Simulation summary

Within EAM (force field), NiCu7 [Fm-3m] is found to have a Poisson's ratio (Hill average) of 0.324, a longitudinal speed of sound in a polycrystal of 4.841 km/s, a transverse speed of sound in a polycrystal of 2.469 km/s and an elastic Debye temperature of 362.6 K.

Within N12-SX, Cs2RbAsF6 [Fm-3m] is found to have a computed band gap of 5.88 eV.